Task: estimate the LAK on r²SCAN geometries result for an O atom (bonded to 1 Ga and 2 Zn; 2.68 Å from the defect) at interstitial H (charge -1; as H on metal; nearest metals Zn at 1.7 Å, Zn at 1.8 Å, Ga at 3.0 Å, Ga at 3.1 Å and Ga at 3.1 Å) in amorphous Ga-Zn oxide (Ga:Zn = 1:1) (remark: such values missed their lab check; a learned potential made the glass; usually not the lowest form at this charge).
Answer: nuclear quadrupole coupling constant C_Q of ¹⁷O 5.15 MHz

Q: What does r²SCAN molecular dynamics give for a recoiling N atom in BN (F-43m) (bonded to 4 B, 184-atom cell at 0 K, kicked along [0.75 0.4 1], 54° from pointing at a bonded neighbour, on a line that passes 0.9 Å from the N atom 2.4 Å ahead)?
A: The highest kinetic energy reached by any atom except the primary knock-on atom after a recoil of 11.9 eV is 0.8 eV, the highest kinetic energy reached by any atom except the primary knock-on atom after a recoil of 17.2 eV is 1.4 eV, the highest kinetic energy reached by any atom except the primary knock-on atom after a recoil of 20.6 eV is 1.7 eV, the highest kinetic energy reached by any atom except the primary knock-on atom after a recoil of 24.8 eV is 1.9 eV, the highest kinetic energy reached by any atom except the primary knock-on atom after a recoil of 29.7 eV is 3.0 eV and the highest kinetic energy reached by any atom except the primary knock-on atom after a recoil of 32.6 eV is 4.0 eV.

Task: estimate the PBEsol result for the Li_Ga defect in wurtzite GaN (P6₃mc) (charge-neutral, N↑ − N↓ = 2) (remark: from a small supercell, whose images affect the defect strongly; sensitive to a small gap between the defect's levels).
Answer: smallest eigenvalue of the on-site force-constant matrix of Li 2.6 eV/Å², on-site force constant of Li along the intermediate principal axis 3.6 eV/Å² and maximum principal value of the onsite force-constant tensor Φ_ii of the lithium atom 5.4 eV/Å²

Q: What does ωB97X-D3(BJ) give for the product complex of the gas-phase protolysis Sc(Me-amd)Cp2 + HCOOH → Sc(HCOO)Cp2 + HMe-amd (singlet; HMe-amd: N,N'-dimethylacetamidine, Me-amd: N,N'-dimethylacetamidinate)?
A: The H-N bond distance (bond that forms during the reaction) is 1.02 Å and the Mayer bond order (MBO) of the H–N bond created during the reaction is 0.91.

Task: estimate the HSE06 on r²SCAN+rVV10 geometries result for Zn and Ti co-doped wurtzite AlN (16.7% and 16.7% of cation sites, respectively) ((0001) film, +3% biaxial strain, one Al₃₂Zn₈Ti₈N₄₈ SQS, lowest-barrier unconstrained switching path found, 48 f.u.).
Answer: theoretical band gap E_g (at the transition state) 1.95 eV

Task: estimate the r²SCAN ΔSCF on r²SCAN+rVV10 geometries result for an N atom (bonded to 2 H and C, and to Al of the surface; donating 2 H bonds to O) of intact adsorbed aniline on hydroxylated α-Al2O3(1-102), with 4.1 terminal OH and 4.1 bridging OH per nm² (coverage 0.82 per nm²).
Answer: N 1s core ionization energy (relative to the vacuum level of the surface with no adsorbate, calibrated using one experimental peak) 404.54 eV

Task: estimate the r²SCAN + harmonic transition-state theory result for B migration by the interstitial mechanism in NbC (Fm-3m) (remark: not checked against measurements; most of the impurity would be trapped at vacancies, so a measured diffusivity would be lower).
Answer: log₁₀ D (D in m²/s) at 100 °C -23.6, log₁₀ D (D in m²/s) at 400 °C -16.1, log₁₀ D (D in m²/s) at 800 °C -12.7, activation energy for diffusion from the Arrhenius slope at 400 °C 1.24 eV and base-10 logarithm of the Arrhenius prefactor for diffusion in m²/s at 400 °C -6.9

Q: What does r²SCAN ΔSCF on r²SCAN+rVV10 geometries give for a C atom (in C6H18N3Ti; bonded to 3 H and N; 2.9 Å above the adsorbate-free surface's top heavy atom) of reacted TiCp(NMe2)3 (split into C6H18N3Ti (on Si and Ti) and C5H5 (on Ti)) on clean (001) face of TiSi₂ in the C54 structure (coverage 0.64 × 10¹⁴ cm⁻²) (remark: not checked against measurements; the thin slab distorts; the surface is metastable, as it has a lower form; other products may be lower)?
A: The core-level C 1s binding-energy shift (relative to C bonded to 3 H and N in gaseous TiCp(NMe2)3, after adding the adsorbate-free surface's work function) is -0.88 eV, the initial-state part of the C 1s shift (relative to C bonded to 3 H and N in gaseous TiCp(NMe2)3, after adding the adsorbate-free surface's work function) is 1.39 eV and the final-state (screening) part of the C 1s shift (relative to C bonded to 3 H and N in gaseous TiCp(NMe2)3, after adding the adsorbate-free surface's work function) is -2.27 eV.

Q: What does r²SCAN with half a core hole give for the mean spectrum of 8 random O atoms in In-Ga-Zn oxide (amorphous, 2:3:1 metal atomic ratio) (non-defective cell, melt-quench realization 3, spectrum broadened by 1 eV, photon energies calibrated using the experimental ZnO peak) (remark: such values missed their lab check; a learned potential made the glass)?
A: The X-ray absorption onset E_onset at the O K edge (0.25 Mb criterion) is 531.90 eV, the centre of gravity of the oxygen K-edge X-ray absorption spectrum over 528–548 eV is 538.97 eV and the O K-edge absorption peak energy (single peak) is 538.5 eV.

Task: estimate the r2SCAN result for Mo on Al's site in wurtzite AlN (P63mc) (net spin 4 μB at charge -1 and 5 μB at charge -2) (remark: such energies were too low in their lab check).
Answer: vertical excitation energy from the defect level to the CBM, initial charge state -2 1.34 eV and vertical photoluminescence energy for hole capture at charge -2 3.56 eV

Q: What does r2SCAN give for an O atom (bonded to 2 In and 2 Zn at 1.98 to 2.12 Å) in amorphous indium zinc oxide with an atomic In:Zn ratio of 1:1 (quenched sample no. 5, free of defects) (remark: such values missed their lab check; a learned potential made the glass)?
A: The nuclear quadrupole coupling constant C_Q of ¹⁷O is 3.34 MHz and the electric field gradient asymmetry parameter is 0.16.

Task: estimate the HSE06 ΔSCF on r²SCAN+rVV10 geometries result for a C atom (in a molecule with no bond to the surface; bonded to 2 H, C and Si) of intact adsorbed (3-aminopropyl)triethoxysilane on α-cristobalite SiO2(101) with 2.4 OSiMe3 and 2.4 OH per nm² (coverage 0.61 per nm²) (remark: not checked against measurements; one of several forms of this termination).
Answer: core-level C 1s binding-energy shift (relative to C bonded to 2 H, C and Si in gaseous APTES) -0.45 eV

Task: estimate the DD-r²SCAN result for a nearest-neighbor In_Ge–N_Ge pair in alpha-Ge (minimum-energy configuration at every charge state).
Answer: defect relaxation volume for q = 0 -15.4 Å3, rate of change of formation energy with (001) in-plane biaxial tensile strain at charge 0 92 meV/%, strain derivative of the defect formation energy for uniaxial stress along [110] (tensile strain positive), charge state 0, minimum over defect orientations 41 meV/% and rate of change of the formation energy with uniaxial-stress tensile strain along [110], q = 0, highest value over orientations 49 meV/%

Task: estimate the transition-state theory with Eckart tunneling on r²SCAN-D4//ωB97X-D3(BJ) result for the gas-phase reaction MoOF4 + SiCl(OSiH3)3 → Mo(OSi(OSiH3)3)ClF4 (second reactant: a molecular model of a chloride; surface modeled: silica) (remark: not checked against measurements).
Answer: log10 of the high-pressure-limit rate constant (cm³ molecule⁻¹ s⁻¹) at 100 °C -30.7, log10 of the high-pressure-limit rate constant (cm³ molecule⁻¹ s⁻¹) at 200 °C -27.6, log10 of the high-pressure-limit rate constant (cm³ molecule⁻¹ s⁻¹) at 300 °C -25.5 and log10 of the high-pressure-limit rate constant (cm³ molecule⁻¹ s⁻¹) at 400 °C -24.1

Task: estimate the rev-vdW-DF2 result for an ordered monolayer of the carboxylic acid C11H5F17O2 (R-COOH → RCOO* + H*, R = 1H,1H,2H,2H-perfluorodecyl, H* on a surface anion) on bare rutile GeO2(110) (2.24 molecules per nm², 2 per cell) (remark: sensitive to the slab's thickness).
Answer: tail gauche bond count 0 per cell, average number of bonds to the surface 2 per molecule and average O(molecule)–Ge(surface) bond distance 2.01 Å

Q: What does r²SCAN+rVV10 give for the reaction O-AlMe2* + H2O → O-AlMe(OH)* + CH4 (co-reactant's ligand exchange; following O-H* + AlMe3 → O-AlMe2* + CH4; the grafted Al is bonded to two O and one OH of the surface) on hydroxylated monoclinic-phase HfO₂(001) at 7.6 bridging OH per nm² (lateral cell size 1.06 nm²)?
A: The μ_after − μ_before for the surface in this step (per cell, outward component, without any gaseous product) is 0.00 e Å.

Task: estimate the r2SCAN result for a nearest-neighbor Ti_Zr–Oᵢ pair in monoclinic ZrO₂ (P2₁/c) (charge +2, atom: Zr with 8 O at 2.08 to 2.69 Å, 2.7 Å from the defect).
Answer: Zr Bader charge q (ground state) 2.68 e and change in Zr Bader charge relative to the perfect crystal 0.02 e

Task: estimate the HSE06 result for the Mg_Dy defect in cubic Dy₂O₃ (Wyckoff site 8a, coordination number 6 with O ligands, mean distance 2.28 Å, each chemical potential equal to the energy per atom of the pure element) (remark: the guest's 4f shell is frozen; not checked against measurements).
Answer: energy of formation for net charge +3 with the electron chemical potential at the VBM 3.55 eV

Task: estimate the rev-vdW-DF2 result for an adlayer of dmap on Al-terminated NiAl(100) (1.49 nm² cell, dmap: 1-dimethylamino-2-propoxide).
Answer: work function Φ at 4.7 nm⁻² 2.52 eV and average Bader charge per adsorbate at a coverage of 4.7 nm⁻² -0.95 e

Task: estimate the transition-state theory on HSE06-D3(BJ)//r²SCAN+rVV10 result for the reaction SiH2Cl2(g) → SiHCl2* + H* (dissociative adsorption) at neighbouring atoms of two dimers in one row (bare Si and bare Si) on bare Si(001)-2×1 surface (lateral cell area of 2.36 nm²) (remark: r2SCAN+rVV10 missed its lab check on barriers; the path was followed in a higher electronic state).
Answer: log10 of the surface reaction rate constant in s⁻¹, starting from the adsorbed state, at 400 °C 8.6 and log10 of the surface reaction rate constant in s⁻¹, starting from the adsorbed state, at 600 °C 9.4

Q: What does optB88-vdW//rev-vdW-DF2 give for BH₃/Rh(211) with 1.7 acac nm⁻² preadsorbed (1.78 nm² cell, acac: acetylacetonate) (remark: the same calculation in rev-vdW-DF2 missed its lab check on clean surfaces)?
A: The surface binding energy of the adsorbate, E_b (negative if bound) is -2.50 eV.

Task: estimate the RPBE//rev-vdW-DF2 result for SiI₂N(C(CH₃)(NCH(CH₃)₂))(CH(CH₃)₂) adsorbed on the (110) surface of CoSi₂ terminated by both Co and Si (remark: the same calculation in rev-vdW-DF2 missed its lab check).
Answer: formation energy with respect to gaseous CH₄, NH₃, SiH₄, HI and H₂ 7.24 eV

Task: estimate the LAK on r²SCAN geometries result for a Ga atom (neighbours O at 1.81, 1.86 and 1.88 Å; H at 1.58 Å; nearest metal Ga at 2.90 Å; 1.58 Å from the defect) at an O vacancy holding one H (charge 0; as H on metal; the missing O was bonded to 1 In and 2 Ga; nearest metals Ga at 1.7 Å, In at 2.1 Å, Ga at 2.4 Å, In at 3.0 Å and Ga at 3.6 Å) in amorphous indium gallium oxide with an atomic In:Ga ratio of 1:2 (remark: not checked against measurements; a learned potential made the glass; it may ionize in a larger cell; the isotropic part lacks core polarization; this form is never the stable one in HSE06).
Answer: Fermi contact term of the ⁶⁹Ga nucleus 133 MHz, principal value of A(⁶⁹Ga) with the smallest magnitude 122 MHz, intermediate-magnitude principal component of the gallium-69 hyperfine interaction 123 MHz and principal ⁶⁹Ga HFCC (largest in magnitude) 155 MHz

Task: estimate the r²SCAN ΔSCF on r²SCAN+rVV10 geometries result for a C atom (bonded to 2 F and C, and to O of the surface) of intact adsorbed hexafluorobutadiene on bare MgO(100) (coverage 0.71 per nm²) (remark: not checked against measurements; at best metastable, as a reacted form is lower; less sure, as electrons probably drifted into a level that the hole pulls down).
Answer: BE(C 1s) − BE(C 1s, C bonded to 2 F and C in C₄F₆ gas) -0.82 eV and ΔBE_final-state(C 1s) vs. C bonded to 2 F and C in C₄F₆(g) -0.79 eV